Simulation summary

r2SCAN+U gives a random solid solution of LuV0.25Co0.75O3 [#62] an average V–O nearest-neighbor distance of 1.97 angstrom and an average Co–O nearest-neighbor distance of 1.95 angstrom.
DFT-r2SCAN gives a random solid solution of CrNbGaC [#194] an average Cr–C nearest-neighbor distance of 2.04 angstrom and an average Nb–C nearest-neighbor distance of 2.16 angstrom.